First-principles data

Formula  Space group  System  Functional  Remark  Result  observed
theta-Al2Cu  -  Mn_Cu, doped with 25% manganese  DFT-r2SCAN  -  a 6.016 Å; lattice parameter c 4.840 Å; doped-site bond distance d_avg, averaged over the 10 nearest neighbours 2.538 Å; change in average atomic volume 1.365 %  -
In3Al2NP4  Cm  neutral In_i, 30-atom supercell, elemental reference states  DFT-HSE06  doubtful: it includes the strain energy of another functional's geometry  energy of formation 3.61 eV  -
Ga4AlP4As  I-4m2  (100) surface, 3.9 Å film  HSE12  doubtful: it includes the strain energy of another functional's geometry  E_surf 0.66 J/m^2  -
Cu2C3S3  P-1  -  r2SCAN+SOC  -  density of states within about 0.4 eV of the Fermi energy 0.201 states/eV per atom  -
silver carbonate  P-6  B_C (site 1 of 3), substituted fraction x = 1/6  DD-r2SCANH  doubtful  theoretical largest energy gap near the Fermi level 1.539 eV; net μ_spin per cell 1 μ_B  undoped Ag2CO3 (monoclinic, P21/m): band gap = 2.5 eV
AuTaS3  Cmcm  -  MACE-MPA-0 (machine-learned potential)  -  bulk modulus 84 GPa  -
Ca3YHf2As6  C2/m  neutral V_Ca (site 2 of 2), 36-atom supercell, elemental reference states  DFT-PBEsol  -  energy of formation 4.60 eV  -
(0001)-oriented Fe2Ga3 surface  P-3m1  film 9.8 angstroms in thickness  HSEsol  -  density of states within about 0.2 eV of the Fermi energy 0.345 states/eV per atom; spin polarization near the Fermi level -17.84 %; max. atomic spin moment ms 3.067 μ_B  -
Pb3S2Te  C2/c  (010) surface, 6.5 Å film  BLYP  -  electron work function 4.21 eV  -
Zr3Au2Al  Fd-3m  Cu substituting for Au, 1 in 8  PET-OMat-S (machine-learned potential)  -  substitutional energy 0.55 eV  -
HgZn4Se2S2Te  Pm  -  DFT-PBEsol  -  ΔEf -0.52 eV per atom  -
CsRb2Ag3As2  R-3m  -  PET-OMat-S (machine-learned potential)  -  bulk modulus 17 GPa  -
TaNb6Ru7  P-1  W substituting for Nb (8-fold site), 1 in 12  rev-vdW-DF2  -  density of states within about 0.4 eV of the Fermi energy 0.648 states/eV per atom  -
CaCdNb4O12  C2/m  -  MACE-MPA-0 (machine-learned potential)  -  ΔEf -2.66 eV per atom  -
HfTe  P4/nmm  atomically thin sheet, 2-layer-thick film  r2SCAN+D3(BJ)  -  energy of cleavage 0.63 J/m^2  -
IrSb  P63/mmc  (11-20) surface, 12.0 Å film  DFT-r2SCAN  -  electron work function 4.95 eV  -
SrCa2Zn2  -  thin (100)-oriented layer, ~9 Å thick, indexed on the ordered crystal's axes, outermost Ca replaced by Li  DFT-PBEsol  -  density of states within about 0.2 eV of the Fermi energy 0.747 states/eV per atom  -
Sc3ZrCo8  R3m  neutral Co vacancy (site 2 of 4), 36-atom cell  DFT (LDA)  doubtful: the cells may be in different spin or electronic states, so their differences needn't come from the stated change  density of states within about 0.4 eV of the Fermi energy 1.294 states/eV per atom  -
HfZrSSe3  P2/m  neutral V_Se (site 3 of 3), 24-atom supercell, elemental reference states  PET-OMat-S+D3(BJ) (machine-learned potential)  -  energy of formation 3.45 eV  -
CdZn5S2Se4  P1  Ag_Zn (site 5 of 5), substituted fraction x = 1/10  DFT-r2SCAN  doubtful  net μ_spin per cell 0.358 μ_B; max. atomic spin moment ms 0.077 μ_B  -
Ni2CuIn  I4/mmm  (100) surface, 5.8 Å film  DFT-r2SCAN  -  E_surf 1.62 J/m^2  -
CaLa2Zn  P4mm  neutral V_La (13-fold site), 32-atom supercell, elemental reference states  DFT-HSE06  doubtful: it includes the strain energy of another functional's geometry  energy of formation 1.62 eV  -
Ca2Pt2GaSn3  Cm  neutral Ga_Pt (next to 3 Ca, 2 Ga and 4 Sn), 32-atom supercell, elemental reference states  optB88-vdW  doubtful: it includes the strain energy of another functional's geometry  energy of formation 1.59 eV  -
Sc2AlSi2  P4/mbm  neutral Si-on-Sc antisite, 30-atom cell, from the pure elements  DFT-HSE06  doubtful: it includes the strain energy of another functional's geometry  energy of formation 3.96 eV  -